With DFT-PBEsol, we obtain for the neutral Ge vacancy (site 4 of 4) in SnGe4SeTe4 (Cm) (30-atom cell, from the pure elements) (remark: doubtful: it includes the strain energy of another functional's geometry) a defect formation energy of 1.03 eV.